| Formula | System | Method | Remark | Result |
|---|---|---|---|---|
| amorphous InZnO_x (In/Zn = 1/3) | O atom (bonded to 1 In and 4 Zn; to 4 Zn without the defect; 2.58 Å from the defect) at interstitial H (charge -1; as H on metal; nearest metals Zn at 1.5 Å, Zn at 1.8 Å, Zn at 2.1 Å, Zn at 2.7 Å and Zn at 3.1 Å) | LAK on r²SCAN geometries | such values missed their lab check; a learned potential made the glass; usually not the lowest form at this charge | quadrupole coupling C_Q of ¹⁷O 2.47 MHz |
| amorphous GaZnO_x (Ga/Zn = 1/2) | O atom (bonded to 4 Zn at 1.87 to 2.16 Å), pristine, quenched model 4 | HSE06 on r²SCAN geometries | such values missed their lab check; a learned potential made the glass | quadrupole coupling C_Q of ¹⁷O 2.01 MHz |
| amorphous In-Ga-Zn oxide (In:Ga:Zn = 5:1:3) | O atom (bonded to 2 In and 2 Zn; 3.48 Å from the defect) at interstitial H (charge -1; as a hydroxyl; nearest metals Zn at 2.3 Å, In at 2.6 Å, Ga at 2.8 Å, In at 2.9 Å and Zn at 3.0 Å) | LAK on r²SCAN geometries | such values missed their lab check; a learned potential made the glass; it may ionize in a larger cell; metals trap two of the electrons, and in HSE06 such forms are almost never as stable as charge +1 | quadrupole coupling C_Q of ¹⁷O 3.78 MHz |
| amorphous InGaZnO_x (In/Ga/Zn molar ratio 1/4/1) | O atom (bonded to 3 Ga; 3.46 Å from the defect) at an O vacancy holding two H (charge +2; as one H on metal and a hydroxyl; the missing O was bonded to 2 Ga and 1 Zn; nearest metals Ga at 1.8 Å, Ga at 1.9 Å, Zn at 2.6 Å, Ga at 2.9 Å and Ga at 3.7 Å) | LAK on r²SCAN geometries | such values missed their lab check; a learned potential made the glass | quadrupole coupling C_Q of ¹⁷O 5.61 MHz |
| amorphous InGaO_x (In/Ga = 3/1) | O atom (of a hydroxyl; neighbours In at 2.16 Å (which has 5 O), In at 2.36 Å (7 O), In at 2.47 Å (6 O); H at 0.979 Å; 0.98 Å from the defect) at interstitial H (charge +1; as a hydroxyl; nearest metals In at 2.7 Å, In at 2.7 Å, In at 2.8 Å, In at 2.9 Å and In at 3.0 Å) | LAK on r²SCAN geometries | such values missed their lab check; a learned potential made the glass; includes a lasting rearrangement of the glass | quadrupole coupling C_Q of ¹⁷O -5.74 MHz; field-gradient asymmetry η 0.53 |
| amorphous InZnO_x (In/Zn = 5/1) | O atom (bonded to 4 In; 3.37 Å from the defect) at an O vacancy holding two H (charge 0; as two H on metals; the missing O was bonded to 3 In; nearest metals In at 2.0 Å, In at 2.1 Å, In at 2.2 Å, In at 3.3 Å and Zn at 3.3 Å) | LAK on r²SCAN geometries | such values missed their lab check; a learned potential made the glass | quadrupole coupling C_Q of ¹⁷O 3.02 MHz |
| amorphous InZnO_x (In/Zn = 1/2) | O atom (neighbours Zn at 1.91 Å (which has 4 O), In at 2.09 Å (5 O), In at 2.21 Å (5 O), In at 2.46 Å (5 O); 2.91 Å from the defect) at an O vacancy holding one H (charge +1; as H on metal; the missing O was bonded to 3 In and 2 Zn; nearest metals Zn at 1.9 Å, In at 2.1 Å, In at 2.5 Å, In at 2.7 Å and Zn at 2.7 Å) | DFT (r2SCAN) | such values missed their lab check; a learned potential made the glass | quadrupole coupling C_Q of ¹⁷O -3.86 MHz; field-gradient asymmetry η 0.86 |
| amorphous InZnO_x (In/Zn = 2/1) | O atom (bonded to 2 In and 2 Zn; 3.50 Å from the defect) at an O vacancy (charge 0; the missing O was bonded to 3 In and 1 Zn; nearest metals In at 1.7 Å, In at 2.2 Å, Zn at 2.3 Å, In at 2.7 Å and Zn at 3.4 Å) | LAK on r²SCAN geometries | such values missed their lab check; a learned potential made the glass; it may ionize in a larger cell | quadrupole coupling C_Q of ¹⁷O -1.00 MHz |
| amorphous Ga₂O₃ (a-Ga₂O₃) | O atom (bonded to 3 Ga at 1.83 to 2.01 Å) (the lower in coupling of 2 such), pristine, quenched model 8 | HSE06 on r²SCAN geometries | such values missed their lab check; a learned potential made the glass | quadrupole coupling C_Q of ¹⁷O 4.78 MHz |
| amorphous In₂O₃ (a-In₂O₃) | O atom (bonded to 4 In; 3.21 Å from the defect) at interstitial H (charge -1; as H on metal; nearest metals In at 1.9 Å, In at 2.0 Å, In at 2.9 Å, In at 3.3 Å and In at 3.4 Å) | HSE06 on r²SCAN geometries | such values missed their lab check; a learned potential made the glass; the structure isn't a minimum in HSE06; usually not the lowest form at this charge | quadrupole coupling C_Q of ¹⁷O -2.58 MHz |
| amorphous InGaO_x (In/Ga = 2/1) | O atom (bonded to 3 In and 1 Ga; 3.02 Å from the defect) at interstitial H (charge -1; as a hydroxyl; nearest metals Ga at 2.4 Å, In at 2.5 Å, In at 2.7 Å, In at 2.9 Å and In at 3.0 Å) | LAK on r²SCAN geometries | such values missed their lab check; a learned potential made the glass; the structure isn't a minimum in HSE06; it may ionize in a larger cell; metals trap two of the electrons, and in HSE06 such forms are almost never as stable as charge +1 | quadrupole coupling C_Q of ¹⁷O 2.73 MHz |
| amorphous In-Ga-Zn oxide (In:Ga:Zn = 1:1:2) | O atom (bonded to 2 Ga and 1 Zn; 3.97 Å from the defect) at interstitial H (charge +1; as a hydroxyl; nearest metals Zn at 2.3 Å, Zn at 2.4 Å, Ga at 2.8 Å, Zn at 3.1 Å and Ga at 3.2 Å) | LAK on r²SCAN geometries | such values missed their lab check; a learned potential made the glass | quadrupole coupling C_Q of ¹⁷O 4.92 MHz |